BEEF-vdW on rev-vdW-DF2 geometries gives an ordered monolayer of the phosphonic acid C12H27O3P (R-PO(OH)2 → RPO3* + H2, R = dodecyl) on (111) face of bare iridium (5.24 molecules per nm², 1 per cell) (remark: not checked against measurements) a work function of the uncoated surface of 5.72 eV.

rev-vdW-DF2 gives an ordered monolayer of the sulfonic acid C18H38O3S (R-SO3H → RSO3* + ½ H2, R = octadecyl) on (111) face of bare aluminum (4.15 molecules per nm², 2 per cell) (remark: not checked against measurements) a work function of the uncoated surface of 4.25 eV.